Simulation summary

1. β-Ga2O3 (C2/m), F on O's site next to Li on Ga's site, charge +1, spin 1, on the Ga site with 4 O at a mean 1.84 Å and the O site with 3 Ga at a mean 1.91 Å, about Cs symmetry, nucleus: Li with 3 O at 1.83 to 1.93 Å and 1 F at 1.88 Å, part of the defect, 1.93 Å from the atom with the most spin: DD-PBE0 on HSE06 geometries ⁷Li Fermi contact coupling A$_{iso}$ -3.06 MHz, ⁷Li dipolar hyperfine coupling T (A∥ = a$_{iso}$ + 2T) -1.25 MHz, quadrupole coupling constant χ(⁷Li) 0.16 MHz, local spin population from Voronoi analysis -0.005 electrons